monoclinic ZrPtSe2Te2 (Pm), freestanding sheet, layer number N = 1 / r2SCAN+rVV10 (remark: doubtful) / IP: 5.01 eV